First-principles data

compound & space group & functional & result \\
\hline
BaZr4Te8 & R-3m & r2SCAN+rVV10 & D(EF) with spin-orbit interaction 0.38 per eV per atom \\
YNiRhSn & F-43m & r2SCAN meta-GGA & D(EF) with spin-orbit interaction 0.52 per eV per atom \\
Ti6CSb2 & I4/mmm & r2SCAN meta-GGA & D(EF) with spin-orbit interaction 0.64 per eV per atom \\
HfNiPtCu & I-4m2 & r2SCAN meta-GGA & D(EF) with spin-orbit interaction 0.37 per eV per atom; atomisation energy per atom including spin-orbit effects 5.55 eV atom⁻¹ \\
Sr2NiIn2Sn4 & I4/mmm & r2SCAN meta-GGA & D(EF) with spin-orbit interaction 0.42 per eV per atom \\
TaCrSi2 & Pbam & r2SCAN meta-GGA & D(EF) with spin-orbit interaction 0.55 per eV per atom; atomisation energy per atom including spin-orbit effects 5.44 eV atom⁻¹ \\
MoNi6Sb & Pmm2 & r2SCAN meta-GGA & D(EF) with spin-orbit interaction 0.73 per eV per atom \\
TaMo10 & C2/m & r2SCAN meta-GGA & D(EF) with spin-orbit interaction 0.47 per eV per atom \\
SmRh2Sn4 & Pnma & r2SCAN meta-GGA & D(EF) with spin-orbit interaction 0.28 per eV per atom \\
Mg3Pd12Sn & P4/mmm & r2SCAN meta-GGA & D(EF) with spin-orbit interaction 0.78 per eV per atom \\
CaPtIn2 & Cmcm & r2SCAN meta-GGA & D(EF) with spin-orbit interaction 0.40 per eV per atom \\
Sr4Te3 & R-3m & r2SCAN+rVV10 & D(EF) with spin-orbit interaction 0.19 per eV per atom \\